Computed values

TaNb3P4 (space group Pmm2), -1.2% biaxial strain in the (010) plane; MACE-MPA-0 (machine-learned potential); volume per atom: 15.3 Å^3/atom
RbCOF3 (space group P21/c); DFT-r2SCAN; bulk modulus K: 19 GPa